Simulation summary

compound & system & theory & remark & transition level above valence band of Si (+2/+1) [eV] & transition level above valence band of Si (+2/0) [eV] & transition level above valence band of Si (+1/0) [eV] \\
\hline
near-interface V_O at Si(001)/SiO2, interface model 3 & 4.2 Å into the amorphous SiO2 from interface 1, at a site bonded to 2 Si & r²SCAN & one site in one model; one charge is only metastable; the same calculation in HSE06 missed its lab check & -0.95 & -1.97 & -2.99 \\